First-principles data

[hybrid DFT (HSE06)] Co4Ni (Immm), (001) surface, 6.1 Å film (remark: doubtful: it includes the strain energy of another functional's geometry): surface energy γ = 2.26 J/m^2
[PBEsol+SOC] La2RhIn8 (P4/mmm), In-site Ag (site 2 of 3), x_Ag = 12.5% (remark: doubtful: the average over energy may be far from the value at the Fermi level itself, and can even change the other way): N(E) within ~0.4 eV of EF = 0.457 states/eV per atom
[DFT-PBEsol] Lu2Au2Sn (P42/mnm), (1 0 0) surface, 11.6 Å thick layer: surface energy γ = 1.43 J/m^2
[OFR2] Zr3Pd4P4 (Immm): N(E) within ~0.4 eV of EF = 0.391 states/eV per atom
[DFT (r2SCAN)] SrCu2SnSb2 (P-3m1), Sb-site Ge, 1 in every 8 substituted: cell length a = 4.429 Å, unit-cell edge length c = 8.684 Å, average nearest-neighbor distance at the 3-coordinate dopant site = 2.436 Å, ΔV/V (per-atom volumes) = -0.952 %
[AM05] TiPt4Ni3Si8 (Pm), neutral Ni antisite on the Pt site (site 2 of 4), relative to the pure elements, supercell of 32 atoms (remark: doubtful: it includes the strain energy of another functional's geometry): energy of formation = 0.53 eV
[DFT (LDA)] VNi2Si3 (P-4m2): N(E) within ~0.4 eV of EF = 0.659 states/eV per atom
[r²SCAN+D3(BJ)] potassium tritelluride (K2Te3) (Pnma), Te-site Se (6-fold site), 1 in every 24 substituted: substitution energy E_sub = 0.04 eV
[DFT (r2SCAN)] IrRhNi2Al4 (P4/mmm), Fe substituting for Ni, 1 in 8: N(E) within ~0.4 eV of EF = 0.365 states/eV per atom, spin polarisation near the Fermi level = 4.55 %, total magnetic moment per cell = 1.556 μ_B, maximum atom-resolved spin moment = 1.411 μ_B
[DFT-PBEsol] SnGe4O9 (C2), neutral Ge self-interstitial, relative to the pure elements, supercell of 28 atoms: energy of formation = 1.43 eV
[r²SCAN+rVV10] RuNi5 (Pmmn): N(E) within ~0.4 eV of EF = 0.961 states/eV per atom, spin polarisation near the Fermi level = -47.21 %, maximum atom-resolved spin moment = 1.576 μ_B
[AM05] chalcopyrite cadmium tin phosphide (I-42d), Cd-site Mn, 1 in every 8 substituted (remark: doubtful: it includes the strain energy of another functional's geometry): substitution energy E_sub = 0.81 eV
[DFT (r2SCAN)] Mo2RuAl5 (P4/mmm), neutral Al vacancy (next to 8 Al and 4 Mo), 32-atom simulation cell: N(E) within ~0.4 eV of EF = 0.652 states/eV per atom
[HSEsol] Ta3Ni2 (I4/mmm), (110) surface, 6.7 Å film (remark: doubtful: it includes the strain energy of another functional's geometry): surface energy γ = 2.91 J/m^2
[HISS] LaRuNAs (P4/nmm), neutral La vacancy, 32-atom simulation cell: N(E) within ~0.4 eV of EF = 0.268 states/eV per atom
[AM05] half-Heusler TiPtGe (F-43m), Re substituting for Ge, 1 in 8: total magnetic moment per cell = 0.977 μ_B, maximum atom-resolved spin moment = 0.380 μ_B
[r²SCAN+SOC] CaLa2Pd2 (P4/mbm) (remark: doubtful: it includes the strain energy of another functional's geometry): ΔHf = -0.67 eV/atom
[TASK] La2Pd2O5 (P42/m), (1 1 0) surface, 9.4 Å thick layer: CBM depth below vacuum = 1.64 eV
[PET-OMat-S (machine-learned potential)] CaAu4Cd2 (I4/mmm), Au-site Pt, 1 in every 16 substituted: substitution energy E_sub = 0.01 eV
[hybrid DFT (HSE06)] Hf4GeC2Bi (P-6m2), (11-20) surface, 6.7 Å film (remark: doubtful: it includes the strain energy of another functional's geometry): surface energy γ = 1.90 J/m^2
[DFT (r2SCAN)] Sc2Cu2Si3 (P21/m), neutral Si vacancy (6-fold site), 28-atom simulation cell: avg. 1NN radial relaxation around the defect (+ outward, − inward) = -0.041 Å, largest displacement magnitude among host-lattice atoms = 0.064 Å
[DFT-PBEsol] Cs2TeI4 (I4/mmm), neutral Cs vacancy, 28-atom cell, from the pure elements: energy of formation = 3.64 eV
[hybrid DFT (HSE06)] TiNbGe (I4/mmm), Nb-site W, 1 in every 10 substituted: substitution energy E_sub = 0.54 eV
[LAK] TaNb3C2N2 (P-6m2), neutral interstitial O atom, 32-atom simulation cell: N(E) within ~0.4 eV of EF = 0.318 states/eV per atom